First-principles data

Formula	Space group	Case	Theory	Result
Hf2NbIn	Fm-3m	-	r2SCAN+rVV10	density 11.54 g/cm³; energy above competing phases 90 meV/atom; cohesive energy 5.80 eV/atom; states at Fermi level 0.75 per eV per atom
dolomite-type MgCd(CO₃)₂	-	-	r2SCAN	bulk modulus 112 GPa
Rb₂Be₂O₃	P2₁/c, no. 14	gap: G0W0	the Bethe-Salpeter equation (on r2SCAN's bands)	binding energy of the lowest singlet exciton by the Bethe-Salpeter equation 1.096 eV; height of the first bright exciton above the lowest singlet 26 meV; separation of the lowest singlet from the first that isn't dark 26 meV; total oscillator strength of the first bright exciton 0.17 per nm³; best-polarised oscillator strength of the first bright exciton 0.5 per nm³; height of the lowest singlet exciton above the lowest triplet 137.5 meV
Ac2Ni2Cl	P-6m2	-	PBEsol	resistivity at 300 K of a square wire 8 nm wide 60.7 μΩ cm
PbNbSe₂	P-6m2, no. 187	-	r2SCAN+rVV10	density 7.85 g/cm³; energy above competing phases -17 meV/atom; cohesive energy 4.66 eV/atom; states at Fermi level 0.45 per eV per atom
Cs₂TlBiI₆	R-3, no. 148	-	r2SCAN+rVV10	hole mass in the heaviest direction 0.36 mₑ; holes' distance to the next band at their edge 0.98 eV; electrons' least distance to the next band, among the states near their edge 0.00 eV; holes' least distance to the next band, among the states near their edge 0.86 eV; greatest mass of either carrier in any direction 0.46 mₑ; greater of the two carriers' density-of-states masses 0.94 mₑ
Rb	P6₃/mmc, no. 194	-	r2SCAN+rVV10	magnetic moment 0.00 μB per atom
lucabindiite (KAs₄O₆Cl)	-	-	DD-r2SCANH with spin-orbit coupling	calculated band gap 5.88 eV
Hg₃Ga₂Te₅Br₂	C2, no. 5	-	r2SCAN+rVV10	magnetic moment 0.00 μB per atom
BaN₂	C2/c, no. 15	-	r2SCAN+rVV10	density 5.04 g/cm³
Cs₃GaWO₆	C2, no. 5	non-spin-polarized	r2SCAN	volume 24.2 Å³ per atom
GaF₂	Cmc2₁, no. 36	-	r2SCAN	magnetic moment 0.00 μB per atom
BaRhCd₂F	I4/mmm, no. 139	-	r2SCAN	formation energy -1.32 eV per atom
rhombohedral GeSb₂Te₄	-	-	r2SCAN+D4	density-of-states mass of the electrons 0.94 mₑ; electrons' least distance to the next band, among the states near their edge 0.00 eV; electron mass in the lightest direction 0.12 mₑ; electron mass in the heaviest direction 0.44 mₑ; electrons' distance to the next band at their edge 0.13 eV; density-of-states mass of the holes 0.16 mₑ
LaInTe₂	R-3m, no. 166	-	r2SCAN	electronic permittivity 9.83
KInO	C2/m, no. 12	-	r2SCAN+rVV10	volume 22.2 Å³ per atom
Mo4PdP5	P63/mmc	-	PBEsol	density 7.48 g/cm³; states at Fermi level 0.30 per eV per atom
TlAu(CN)₄	C2/m, no. 12	-	r2SCAN	electronic permittivity 2.78; lowest optical vibration at Γ 27 cm⁻¹; highest vibration at Γ, with the longitudinal shift 2255 cm⁻¹
RbTl₃I₄	Pm-3m, no. 221	-	Pollmann-Büttner model on r2SCAN+rVV10, with the ions' screening	binding energy of the direct exciton with the ions' screening 0.0499 eV; radius of the direct exciton with the ions' screening 15.9 Å
Sr3Cu3Zn	R3m	-	r2SCAN	width of the hyperbolic range of photon energy 0.00 eV; chroma C* 10; lightness L* 83; redness a* 2; yellowness b* 9; least plasma energy over polarisations 3.65 eV
Ti2N2Se	Immm	-	HSE06	calculated least direct gap 0.65 eV
K₃PO₂S₂	Cmc2₁, no. 36	-	HSE06	calculated band gap 3.88 eV
garnet-type Na₃Li₃Cr₂F₁₂	-	-	a learned potential, quasi-harmonic to first order, on a structure that the potential relaxed and DFT didn't	mean linear thermal expansion at 300 K by a learned potential 26.8 10⁻⁶/K; mean Grüneisen parameter at 300 K by a learned potential 1.27; thermal pressure coefficient at 300 K by a learned potential 3.70 MPa/K; thermal expansion along a at 300 K by a learned potential 26.8 10⁻⁶/K; thermal expansion along b at 300 K by a learned potential 26.8 10⁻⁶/K; thermal expansion along c at 300 K by a learned potential 26.8 10⁻⁶/K
LaAgSb₂	P4/nmm, no. 129	-	PBEsol	magnetic moment 0.00 μB per atom